Simulation summary

Q: What does r²SCAN give for K2Tl2SnO6 (space group C2/m, no. 12)?
A: The Sn 5s PDOS per atom integrated over occupied states is 0.7, the occupied Sn 5s band center relative to the valence band maximum is -5.63 eV, the Sn 5p PDOS per atom integrated over occupied states is 0.9, the occupied Sn 5p band center relative to the valence band maximum is -3.07 eV, the O 2p PDOS per atom integrated over occupied states is 5.0 and the occupied O 2p band center relative to the valence band maximum is -1.72 eV.